Computed values

With r²SCAN, we obtain for Zn2LaSrSi2 (P-3m1, No. 164) an elastic shear modulus of 50.2 GPa, a modulus of elasticity in tension of 120 GPa, a negative ratio of transverse to axial strain of 0.20, a D_calc of 4.93 g/cm³, a bulk modulus (K) of 64.8 GPa and a universal anisotropy factor AU of 0.26.

With r²SCAN, we obtain for ScZrCS (P-6m2) a V/N of 15.4 Å³/atom.

With r²SCAN+rVV10, we obtain for (NH4)3Zr2(SO4)F9·2H2O (C2/m, No. 12) a conduction-band mass along the layers of 36 m_e, a me* (DOS) of 18 m_e, an effective density of states in the conduction band at room temperature of 1.8e+21 cm^-3, a ΔE to next CB of 0.00 eV, a valence-band hole effective mass of 25 m_e and an in-plane hole mass of 16 m_e.

Calculations on C8H7CdFO6 (P-1, No. 2) with r²SCAN+rVV10 yield an electron effective mass me* at 15° to [1−1−1] of 2.8 m_e, an electron effective mass me* at 20° to [11−1] of 11 m_e and an electron effective mass me* at 23° to [111] of 25 m_e.

Calculations on TiZr2Sc6 (P42/mnm, No. 136) with r²SCAN yield a max. atomic-sphere spin moment ms of 1.05 μB, an average spin splitting in the highest 1 eV of occupied states of 0.022 eV, an avg. spin splitting (CBM to CBM + 1 eV) of 0.024 eV, a maximum spin polarisation of the current of 24 % and a relative energy of the lowest-lying non-altermagnetic spin structure (lowest altermagnet taken as zero) of 7.4 meV per magnetic atom.

Calculations on C12H12I2N2Zn (C2/c, No. 15) with r²SCAN+rVV10 yield a 2p orbital population per C atom (occupied states) of 2.8, a carbon 2p band centre (filled states only, valence band top at zero) of -5.06 eV, a 5p orbital population per I atom (occupied states) of 5.6 and an iodine 5p band centre (filled states only, valence band top at zero) of -0.69 eV.

Calculations on SnIr2Y5 (I4/mcm, No. 140) with r²SCAN yield a nearest-neighbour Y–Ir distance of 2.86 Å and a nearest-neighbour Y–Sn distance of 3.31 Å.

Calculations on monoclinic WNb12O33 with r²SCAN yield a C46 of 2.3 GPa.

Calculations on Zn3Hf (Pm-3m, No. 221) with r²SCAN (remark: metallic, and in good metals electrons carry most of the heat) yield a B/G ratio of 2.79, a P-wave velocity VP of 4.14 km s⁻¹, a speed of sound (transverse waves) of 2.04 km s⁻¹, a Debye sound velocity vD of 2.29 km s⁻¹, a Debye temp. of 271 K and a minimum lattice thermal conductivity of 0.72 W/(m K).

Calculations on Ag2La4S (C2/m, No. 12) with r²SCAN yield an E_f of -0.81 eV atom⁻¹.

With r²SCAN, we obtain for MgNi4P2 (P42/mnm) a C11 of 239 GPa, a C12 of 131 GPa, a C13 of 144 GPa, a C33 of 265 GPa, a C44 of 72.9 GPa and a C66 of 70.9 GPa.

Calculations on tetragonal zircon bismuth vanadium tetraoxide with r²SCAN yield a valence-band hole effective mass within the ab plane of 1.9 m_e and a hole effective mass along c of 0.42 m_e.

Calculations on ScY3Te6 (R-3, No. 148) with r²SCAN+rVV10 shifted to the HSE06 gap yield a refractive index n (λ → ∞) of 2.82, an optical dielectric constant of 7.93, an index of refraction n for 589 nm light of 3.38, a long-wavelength refractive-index anisotropy of 0.059, a double refraction for 589 nm light of 0.012 and a direct optical absorption onset E_onset at 1 μm⁻¹ of 2.14 eV.

Calculations on Mg2In8Ga (P4/mmm) with r²SCAN yield a compression modulus of 44 GPa.

Calculations on AlCa2Si (Amm2, No. 38) with r²SCAN yield a reflectance at 450 nm of 43 %, a reflectance at 550 nm of 46 %, a reflectance at 633 nm of 51 % and a reflectance at 650 nm of 52 %.

Calculations on HfCo4Au (F-43m) with r²SCAN yield an electric field gradient Vzz at Hf of 0.00 ×10²¹ V/m², an electric field gradient Vzz at Co of -3.36 ×10²¹ V/m², an asymmetry parameter η of the Co EFG tensor of 0.00, a size of the Co NMR quadrupolar coupling CQ of 34.1 MHz, a highest ν_NQR(Co) of 7.31 MHz and an electric field gradient Vzz at Au of 0.00 ×10²¹ V/m².

With r²SCAN+rVV10, we obtain for SnSrSe2 (Pmn21, No. 31) an electric field gradient Vzz at Sr of 2.25 ×10²¹ V/m², an asymmetry parameter η of the Sr EFG tensor of 0.31, a size of the Sr NMR quadrupolar coupling CQ of 16.6 MHz, a highest ν_NQR(Sr) of 2.74 MHz, an electric field gradient Vzz at Sn of 5.87 ×10²¹ V/m² and an asymmetry parameter η of the Sn EFG tensor of 0.39.

Calculations on CoHfSi3 (Cmmm, No. 65) with r²SCAN yield an elastic shear modulus of 100 GPa, a modulus of elasticity in tension of 251 GPa, a negative ratio of transverse to axial strain of 0.25, a D_calc of 7.32 g/cm³, a bulk modulus (K) of 166 GPa and a universal anisotropy factor AU of 0.14.

Calculations on InAg2Ba2 (C2/m, No. 12) with r²SCAN yield a partial DOS of Ba 5d states at EF per eV and Ba atom of 0.64, a partial DOS of Ag 4d states at EF per eV and Ag atom of 0.034, a partial DOS of In 5s states at EF per eV and In atom of 0.040 and a partial DOS of In 5p states at EF per eV and In atom of 0.62.

With r²SCAN, we obtain for CsLi2S3H3 (P21/m, No. 11) a V/N of 19.6 Å³/atom.

Calculations on NbRhPt (Cmcm) with r²SCAN yield a DOS at EF of 0.72 per eV per atom.

Calculations on In2PtPdCa (P4/nmm, No. 129) with r²SCAN yield a nearest-neighbour Pt–In distance of 2.65 Å, a nearest-neighbour Pd–In distance of 2.67 Å and a nearest-neighbour Ca–Pt distance of 3.24 Å.

Calculations on MnCoTeO6 (P42nm, No. 102) with r²SCAN+U yield a depth of the other spin channel's band edge below the valence band maximum of 0.04 eV and an opposite-spin CBM relative to the overall CBM of 1.15 eV.

With r²SCAN+rVV10, we obtain for La3AsTe6 (Cmc21, No. 36) an E_f of -1.32 eV atom⁻¹.